Calculations on Y3Au3Ag3AlGa2 (Imm2) with vdW-DF-C09 yield a theoretical band gap of 0.00 eV.